Calculated properties

Within HLE17, MgCdPbZnSe4 [I-4] is found to have a harmonic mean of the directional hole effective masses of 0.863 m₀.

Within DFT-PBEsol, Al2 S1 Se2 [Cm, no. 8] is found to have a harmonic mean of the directional hole effective masses of 0.801 m₀, a GH of 20.00 GPa, a VRH-averaged elastic modulus E of 49.65 GPa, a VRH Poisson's ratio of 0.241 and a longitudinal wave speed cL in a polycrystal of 4.115 km/s.

Within GFN1-xTB (tight binding), SnSi4C5 [I-4] is found to have a harmonic mean of the directional hole effective masses of 0.778 m₀.

Pt3 S8 Sn1 [C2/m, no. 12] was studied in rVV10, where its harmonic mean of the directional hole effective masses equals 0.689 m₀, its GH equals 30.14 GPa, its VRH-averaged elastic modulus E equals 74.80 GPa and its VRH Poisson's ratio equals 0.241.

Al3 N1 P2 [P-4m2, no. 115] was studied in mTASK (remark: doubtful), where its harmonic mean of the directional hole effective masses equals 0.462 m₀.

Within r2SCAN+D3(BJ), I2 Sr2 Te1 [P-3m1, no. 164] is found to have a harmonic mean of the directional hole effective masses of 0.700 m₀.

Br3 I1 Na4 [I-42m, no. 121] was studied in DFT (r2SCAN) (remark: doubtful), where its harmonic mean of the directional hole effective masses equals 2.997 m₀.

Au1 Cu1 In2 O4 [P-6m2, no. 187] was studied in TASK (remark: doubtful), where its harmonic mean of the directional hole effective masses equals 3.231 m₀.

CaBiO3 [R3] was studied in r2SCAN+D3(BJ)-ATM, where its harmonic mean of the directional hole effective masses equals 2.153 m₀.

MgCd2ZnTe4 [Amm2] was studied in DFT (r2SCAN), where its harmonic mean of the directional hole effective masses equals 0.276 m₀.

Within DFT (r2SCAN), Hg1 K1 Sb1 Sr1 [F-43m, no. 216] is found to have a harmonic mean of the directional hole effective masses of 0.338 m₀.

Within DFT (r2SCAN), Cs2 F4 Zn1 [I4/mmm, no. 139] (remark: doubtful: two programs disagree under PBEsol) is found to have a harmonic mean of the directional hole effective masses of 4.983 m₀.

Mo1 N6 W2 [C222, no. 21] was studied in r2SCAN+D3(BJ) (remark: doubtful), where its harmonic mean of the directional hole effective masses equals 0.775 m₀.

Within PBEsol+SOC, H1 Na1 Te1 [C2, no. 5] (remark: doubtful) is found to have a harmonic mean of the directional hole effective masses of 0.835 m₀.

Within DFT-PBEsol, Br5 Sb1 Sr4 [C2/m, no. 12] is found to have a harmonic mean of the directional hole effective masses of 0.524 m₀, a GH of 8.65 GPa, a VRH-averaged elastic modulus E of 21.56 GPa, a VRH Poisson's ratio of 0.246, a longitudinal wave speed cL in a polycrystal of 2.567 km/s and a polycrystalline shear wave velocity of 1.490 km/s.

Sc1 Se3 Y1 [P2_1/m, no. 11] was studied in DFT-PBEsol, where its harmonic mean of the directional hole effective masses equals 0.423 m₀, its GH equals 22.41 GPa, its VRH-averaged elastic modulus E equals 55.56 GPa, its VRH Poisson's ratio equals 0.240 and its longitudinal wave speed cL in a polycrystal equals 3.693 km/s.